First-principles data

transgranular (lattice) diffusion of La in fcc Rh by DFT-PBEsol (remark: the same calculation in r2SCAN missed its lab check) → energy of La in the substitutional position above its ground-state configuration there 0.00 eV, ΔE(La_Rh–V_Rh) vs. the lowest-energy La configuration there 0.90 eV